Calculated properties

PBE gives rhombohedral Si<sub>2</sub>HfMo<sub>2</sub>N<sub>5</sub> [R3m] (on the lattice of Si2VMo2N5) a calculated band gap E<sub>g</sub> of 0.00 eV.
PBE gives orthorhombic TaAlB<sub>4</sub> [Pmmm] a bulk modulus B of 244 GPa.
PBE+D3(BJ) gives orthorhombic BiSeBr [Pnma] (-1.6% uniaxial strain along [100]) a longest Br–neighbour distance in the first coordination sphere of 3.079 angstrom.
LDA predicts that rhombohedral RuNiSi<sub>4</sub> [R-3m] (remark: doubtful: it includes the strain energy of another functional's geometry) has an E<sub>form</sub> of -0.41 eV/atom.
PBEsol predicts that monoclinic Ni<sub>3</sub>Cu<sub>4</sub> [C2/m] (+1.5% uniaxial strain along [010]) (remark: doubtful) has an electronic density of states near the Fermi level (within about 0.2 eV) of 0.841 states/eV per atom and a spin polarization near the Fermi level of -12.77 %.
PET-MAD-S 1.6 (machine-learned potential) gives rhombohedral Li<sub>5</sub>Bi [R32] a mean atomic volume of 19.6 Å³/atom.
PET-OMAD-S (machine-learned potential) predicts that CdSn2O3 [C2/m] (+1.2% uniaxial strain along [010]) has an elastic strain energy of 1.131 meV per atom and an axial stress under uniaxial loading (tensile positive) of 1.667 GPa.
PBEsol gives ScGaAlN3 [Imm2] (on the lattice of ScInAlN3) a calculated smallest direct gap of 1.592 eV.
HSE06@PBE gives orthorhombic AlGaPAs [Pmc2<sub>1</sub>] (+2.4% shear strain between [001] and [010]) a calculated band gap E<sub>g</sub> of 1.79 eV.
revPBE predicts that Pb2AlBiO6 [Fm-3m] (at 12 GPa) has a calculated smallest direct gap of 0.570 eV.
r2SCAN gives monoclinic TaNbO<sub>5</sub> [Pm] (at 4.5 GPa) a cell parameter a of 3.816 angstrom, a length of lattice vector b of 3.834 angstrom, a cell parameter along the c axis of 6.751 angstrom, a volumetric mass density of 6.189 g cm⁻³, a nearest-neighbor distance averaged over all atoms of 1.911 angstrom and a minimum first-shell coordination distance d<sub>min</sub> of Ta of 1.918 angstrom.
revPBE+D3(BJ) predicts that AlCl3 (aluminium trichloride) [C2/m, #12] (-2% biaxial strain in the (001) plane) has an elastic strain energy of 5.925 meV per atom and a mean biaxial stress (tension positive) of -2.317 GPa.
PBEsol gives trigonal ordered Si<sub>0.5</sub>Ge<sub>0.5</sub> [P3m1] a cell parameter a of 3.923 angstrom, a cell parameter along the c axis of 9.606 angstrom, a volumetric mass density of 3.919 g cm⁻³ and a nearest-neighbor distance averaged over all atoms of 2.385 angstrom.
r2SCAN gives orthorhombic Tl<sub>2</sub>MnAlO<sub>4</sub> [Imma] a total magnetic moment per atom of 0.00 μB per atom.
PBEsol predicts that monoclinic TiSiO<sub>4</sub> [P2<sub>1</sub>/c] (on the lattice of GeSiO4) has a calculated band gap E<sub>g</sub> of 1.57 eV.
revTPSS gives TiNbCo4Al2 [P4/mmm] a total magnetic moment per atom of 0.38 μB per atom.
r2SCAN predicts that an atomically thin sheet of InSb<sub>3</sub>Se<sub>3</sub>Te<sub>3</sub> (on the lattice of BiSb3Se3Te3) (remark: doubtful) has an ionization potential of 5.48 eV.
Stillinger-Weber (force field) gives rhombohedral ordered Hg<sub>0.2</sub>Zn<sub>0.8</sub>S [R3m] a bulk modulus B of 80 GPa.
r2SCAN gives orthorhombic Na<sub>4</sub>Li<sub>2</sub>VO<sub>5</sub> [Cmcm] a total magnetic moment per atom of 0.08 μB per atom.
PET-MAD-S 1.6 (machine-learned potential) predicts that an atomically thin sheet of PbHgSe<sub>2</sub> (-0.75% biaxial strain in its plane) has an elastic strain energy of 0.873 meV per atom and an average in-plane stress σ<sub>2D</sub> (+ tensile, − compressive) of -0.464 N/m.
PBE gives an atomically thin sheet of ZrSn<sub>3</sub>S<sub>8</sub> (+1.2% biaxial strain in its plane) an EA of 6.08 eV.
vdW-DF-cx gives hexagonal GaB<sub>3</sub>N<sub>2</sub>P<sub>2</sub> [P-6m2] a calculated smallest direct gap of 0.708 eV.
PBEsol gives LiScS2 [R-3m] a mean atomic volume of 17.3 Å³/atom.
vdW-DF-C09 predicts that orthorhombic ZrWMo [Imma] (+1% biaxial strain in the (001) plane) has an electronic density of states near the Fermi level (within about 0.2 eV) of 0.510 states/eV per atom, an elastic strain energy of 3.129 meV per atom and a mean biaxial stress (tension positive) of 2.659 GPa.